DFT results

[r2SCAN+rVV10 shifted to the HSE06 gap] triclinic H3OBF4 (P-1, triclinic): refractive index at long wavelengths = 1.37, electronic permittivity = 1.88, refractive index at 589 nm = 1.37, birefringence at long wavelengths = 0.043, birefringence at 589 nm = 0.043, Abbe number = 150
[r2SCAN+U+rVV10 shifted to the HSE06 gap] monoclinic InMnRbCl4 (P21/m, monoclinic): refractive index at long wavelengths = 1.85, electronic permittivity = 3.43, refractive index at 589 nm = 1.92, birefringence at long wavelengths = 0.040, birefringence at 589 nm = 0.064, Abbe number = 16
[r2SCAN+U+rVV10 shifted to the HSE06 gap] triclinic C12H16I3KMnO15 (P1, triclinic): refractive index at long wavelengths = 1.81, electronic permittivity = 3.28, refractive index at 589 nm = 1.90, birefringence at long wavelengths = 0.420, birefringence at 589 nm = 0.589, onset of direct absorption at 1 per μm = 3.10 eV
[r2SCAN+U shifted to the HSE06 gap] monoclinic TiZr3F15 (C2/c, monoclinic): refractive index at long wavelengths = 1.61, electronic permittivity = 2.58, refractive index at 589 nm = 1.62, birefringence at long wavelengths = 0.004, birefringence at 589 nm = 0.003, Abbe number = 54